According to DFT-HSE06, oxygen vacancy with 2 incorporated hydrogen atoms near the interface of monoclinic HfO<sub>2</sub>(001) on amorphous SiO<sub>2</sub> (at a depth of 6.2 Å in amorphous SiO<sub>2</sub> from interface 1) (remark: one site in one model; includes a wider rearrangement of the stack; the passivant doesn't stay bonded at the defect; an unsure charge correction; not checked against measurements) has a binding energy (positive if bound) relative to 2 separate atoms of interstitial H 3.2 Å into the amorphous SiO2 (Fermi level at the VBM of monoclinic HfO2) of -2.14 eV and a binding energy (positive if bound) relative to 2 separate atoms of interstitial H 3.2 Å into the amorphous SiO2 (Fermi level at mid-gap of monoclinic HfO2) of -2.14 eV.